{"compound": "Gd2O3(110) [Ia-3] deposited on Si3N4(10-10) [P31c]", "method": "r2SCAN+rVV10", "ideal work of separation [J m-2]": 2.61, "shortest nearest-neighbour distance across the interface [Å]": 1.61, "dipole-induced potential shift at the interface [eV]": -2.59}